Simulation summary

| crystal | space group | case | functional | remark | result |
|---|---|---|---|---|---|
| K₃ReH₆ | Fm-3m | (110) slab, 6.0 Å film | PBEsol+SOC | - | ionization energy 2.11 eV |
| anti-Ruddlesden–Popper Ca₄As₂O | - | - | DFT-r2SCAN | - | harmonic mean of the directional hole effective masses 0.504 m₀ |
| V₂TiO₅ | Cmcm | (010) slab, 9.6 Å film | PBEsol+DMFT | doubtful: differences from other cells or methods may come from unequal k-meshes, smearings or other settings | calculated band gap 1.01 eV |
| Sc₃Cu₂Al | P4/mmm | neutral Sc vacancy (V_Sc) (8-fold site), 24-atom cell, from the pure elements | DFT-HSE06 | doubtful: it includes the strain energy of another functional's geometry | defect formation enthalpy ΔHf 2.28 eV |
| Ba₂Ca₄AlPb | P-1 | - | DFT-PBEsol | - | mean density of states in a window of roughly ±0.4 eV centred on EF 0.866 states/eV per atom; mixing enthalpy with respect to Cmcm BaCa₂Al and Cmcm BaCa₂Pb 2.369 meV atom⁻¹ |
| Ga₄NPAs₂ | I-42m | Al atom occupying a Ga lattice site (Al_Ga), 1 in 16 | DFT-r2SCAN | - | a 5.330 Å; c 10.54 Å; avg. dopant–NN distance 1.922 Å; per-atom volume change ΔV/V0 -0.113 % |
| BaRh₂In | R-3m | (10-10) slab, 8.0 Å film | DFT (LDA) | - | mean density of states in a window of roughly ±0.2 eV centred on EF 0.763 states/eV per atom |
| Hf2Au3Cu | P4mm | (110) surface, 9.8 Å film | HISS | doubtful | mean density of states in a window of roughly ±0.2 eV centred on EF 0.179 states/eV per atom |
| In4Bi | C2/m | (001) surface, 5.5 Å film | DFT-HSE06 | doubtful: it includes the strain energy of another functional's geometry | surface energy per unit area 0.32 J m⁻² |
| ordered Mo₀.₇₅W₀.₂₅O₂F₂ | Imm2 | - | DFT-HSE06 | doubtful: it includes the strain energy of another functional's geometry | mixing enthalpy with respect to Cmcm WO₂F₂ and Cmcm MoO₂F₂ 3.666 meV atom⁻¹ |
| Ti₅Ge | Cmmm | (100) slab, 3.9 Å film | DFT-r2SCAN | - | mean density of states in a window of roughly ±0.2 eV centred on EF 1.326 states/eV per atom |
| Sr₄MoVO₈ | Cmmm | - | DFT-r2SCAN | - | mean density of states in a window of roughly ±0.4 eV centred on EF 0.226 states/eV per atom; spin polarization near EF 83.82 %; maximum site-projected spin moment 1.251 μ_B |
| LaAu3As2 | P-1 | (010) surface, 14.1 Å film | HSEsol | - | mean density of states in a window of roughly ±0.2 eV centred on EF 0.113 states/eV per atom |
| MnNi₃S₄ | P-43m | Ag atom occupying a Mn lattice site (Ag_Mn), 1 in 4 | DFT (LDA) | - | mean density of states in a window of roughly ±0.4 eV centred on EF 0.798 states/eV per atom; spin polarization near EF 0.39 %; net spin magnetic moment per cell 1.407 μ_B; maximum site-projected spin moment 0.127 μ_B |
| AgIn₅S₄Se₄ | P-42m | Zr atom occupying an In lattice site (Zr_In) (next to 2 S and 2 Se), 1 in 10 | DFT-r2SCAN | - | a 5.796 Å; c 11.61 Å; avg. dopant–NN distance (4 neighbors) 2.501 Å; per-atom volume change ΔV/V0 1.043 % |
| orthorhombic bismuth(III) fluoride | - | (100) slab, 6.5 Å film | DFT-PBEsol | - | surface energy per unit area 0.46 J m⁻² |
| zirconium pentatelluride | Cmcm | - | HISS | doubtful | calculated energy of the lowest unoccupied state relative to the highest occupied state 0.140 eV |
| MgLa₂Co₂ | C2/m | (010) slab, 11.4 Å film | DFT-PBEsol | - | mean density of states in a window of roughly ±0.2 eV centred on EF 0.902 states/eV per atom |
| Sc₄SbTe₃ | I4/mmm | (100) slab, 11.6 Å film | r2SCAN+SOC | - | mean density of states in a window of roughly ±0.2 eV centred on EF 0.664 states/eV per atom |
| SrMn2F6 | C2/m | - | DD-RSH-CAM | not the ground state | calculated width of the largest electronic gap close to EF 9.071 eV; calculated energy of the lowest unoccupied state relative to the highest occupied state 9.071 eV; maximum site-projected spin moment 4.500 μ_B |
| SrMgSn | Pnma | (010) slab, 4.9 Å film | PET-OMAD-S (machine-learned potential) | - | surface energy per unit area 0.72 J m⁻² |
| Ta3Mn | P4/mmm | (110) surface, 6.6 Å film | DFT-r2SCAN | - | mean density of states in a window of roughly ±0.2 eV centred on EF 1.279 states/eV per atom |
| FeAu₄ | - | (101) film, about 8 Å thick ({551} on the underlying cubic axes), with Ag for the outermost Au | DFT (LDA) | - | mean density of states in a window of roughly ±0.2 eV centred on EF 0.670 states/eV per atom; spin polarization near EF -47.14 %; maximum site-projected spin moment 2.955 μ_B |
| SrFe₂NAs | Cmcm | P atom occupying an As lattice site (P_As), 1 in 6 | DFT-PBEsol | doubtful | mean density of states in a window of roughly ±0.4 eV centred on EF 0.650 states/eV per atom; net spin magnetic moment per cell 0.074 μ_B; maximum site-projected spin moment 1.412 μ_B |